1. Zn₂Ge₂As₃P (space group C2, monoclinic): PBE mixing energy relative to ZnGeAs₂ and ZnGeP₂ in the I-42d structure 3.392 meV atom⁻¹
2. ZnGeAsP (space group I2₁2₁2₁, orthorhombic): PBEsol (remark: doubtful: it includes the strain energy of another functional's geometry) mixing energy relative to ZnGeAs₂ and ZnGeP₂ in the I-42d structure 7.268 meV atom⁻¹